First-principles data

HSE06+D3 predicts that 1T-HfS2 in P-3m1 has a V/N of 21.2 Å³/atom. r2SCAN predicts that RhBO3 in P63/m has a V/N of 10.3 Å³/atom.